Calculations on In2SeS (space group P3m1, trigonal) with vdW-DF-cx yield a net spin moment of 0.00 μB/atom.